DFT results

Co in an interstitial position in wurtzite cadmium(II) sulfide was studied in r²SCAN+rVV10, where its r_min(Co–S), charge state q = +2 equals 2.29 Å and its r_min(Co–S), charge state q = +1 equals 2.29 Å.